Computed values

AsAu2Ca2P (C2/m, No. 12)
functional: DFT (LDA)
remark: doubtful: it includes the strain energy of another functional's geometry
energy of mixing from CaAuAs and CaAuP in the P63mc structure: 1.239 meV/atom

AsAu4Ca4P3 (Imm2, No. 44)
functional: DFT-HSE06
remark: doubtful: it includes the strain energy of another functional's geometry
energy of mixing from CaAuAs and CaAuP in the P63mc structure: 2.632 meV/atom